{"compound": "W solute at the Σ9 (114)[11̄0] STGB in bcc Mo", "system": "Mo-site substitution, solute areal density 4.75 nm⁻²", "method": "r²SCAN", "remark": "the solute's site lies off the boundary plane", "nearest-neighbor W-Mo distance (shortest) [angstrom]": 2.69, "Bader charge on the tungsten solute [e]": -0.13, "dilation normal to the GB plane relative to the clean GB [angstrom]": 0.02}